Crystal	Symmetry	System	Method	Site-averaged isomer shift δ_IS (rel. to Ru metal) [mm/s]
YSc5Ru4	P4/mmm	99Ru Mössbauer spectrum	r2SCAN meta-GGA	-0.10
Y2TaRu5B2	P4/mbm	99Ru Mössbauer spectrum	r2SCAN meta-GGA	-0.18
MgHf2Ru5B2	P4/mbm	99Ru Mössbauer spectrum	r2SCAN meta-GGA	-0.21
Zr2Ru5ZnSi2	P4/mbm	99Ru Mössbauer spectrum	r2SCAN meta-GGA	-0.35
NbRu4V5	P4/mmm, No. 123	Mössbauer signal from 99Ru nuclei	r2SCAN meta-GGA	0.07
InRu5Si4	P4/mmm, No. 123	Mössbauer signal from 99Ru nuclei	r2SCAN meta-GGA	-0.48
Al7Ru5Sc6	P6_3/mcm, No. 193	Mössbauer signal from 99Ru nuclei	r2SCAN meta-GGA	-0.09
Ru7Sc4Si6	Im-3m, No. 229	Mössbauer signal from 99Ru nuclei	r2SCAN meta-GGA	-0.17
Hf2Ru3Sc	P-3m1, No. 164	Mössbauer signal from 99Ru nuclei	r2SCAN meta-GGA	-0.10
BaLa3Ru	Amm2, No. 38	Mössbauer signal from 99Ru nuclei	r2SCAN meta-GGA	0.30
Ru	R-3m, No. 166	Mössbauer signal from 99Ru nuclei	r2SCAN meta-GGA	0.04
CuLa4Ru2	Cm, No. 8	Mössbauer signal from 99Ru nuclei	r2SCAN meta-GGA	0.17
IrNiRu4	Amm2, No. 38	Mössbauer signal from 99Ru nuclei	r2SCAN meta-GGA	-0.02
Ho5P12Ru19	P-62m, No. 189	Mössbauer signal from 99Ru nuclei	r2SCAN meta-GGA	-0.38
RhRu3Sc4	I4/mmm, No. 139	Mössbauer signal from 99Ru nuclei	r2SCAN meta-GGA	-0.13
GaRu3Ti2	P-3m1, No. 164	Mössbauer signal from 99Ru nuclei	r2SCAN meta-GGA	-0.23
Ga16Hf6Ru7	Fm-3m, No. 225	Mössbauer signal from 99Ru nuclei	r2SCAN meta-GGA	-0.37
Tm2Ru3Ge5	Ibam	99Ru Mössbauer spectrum	r2SCAN meta-GGA	-0.43
MgRu6V5	Immm, No. 71	Mössbauer signal from 99Ru nuclei	r2SCAN meta-GGA	0.02
Ru3Sn5Y2	Ibam, No. 72	Mössbauer signal from 99Ru nuclei	r2SCAN meta-GGA	-0.60
Ru3Sc4Si	P4/mmm, No. 123	Mössbauer signal from 99Ru nuclei	r2SCAN meta-GGA	-0.13
Al2GaRu3	Cmmm, No. 65	Mössbauer signal from 99Ru nuclei	r2SCAN meta-GGA	-0.45
Zr4NbRu5	P4/mmm	99Ru Mössbauer spectrum	r2SCAN meta-GGA	-0.03
NiRu2V3	Cmmm, No. 65	Mössbauer signal from 99Ru nuclei	r2SCAN meta-GGA	0.10
NbRu3Ta6	P2_1/m, No. 11	Mössbauer signal from 99Ru nuclei	r2SCAN meta-GGA	-0.03
V3Ru3Rh2	Pmmm	99Ru Mössbauer spectrum	r2SCAN meta-GGA	0.08
Er2Ru3Si5	Ibam	99Ru Mössbauer spectrum	r2SCAN meta-GGA	-0.26
Y6RuIn2	Pmm2	99Ru Mössbauer spectrum	r2SCAN meta-GGA	0.16
AlB2Mo2Ru5	P4/mbm, No. 127	Mössbauer signal from 99Ru nuclei	r2SCAN meta-GGA	-0.17
InRu5Sc2Si2	P4/mbm, No. 127	Mössbauer signal from 99Ru nuclei	r2SCAN meta-GGA	-0.43
Ti9Co2Ru18B8	P4/mbm	99Ru Mössbauer spectrum	r2SCAN meta-GGA	-0.12
Hf5CrRu4	Pmma	99Ru Mössbauer spectrum	r2SCAN meta-GGA	-0.09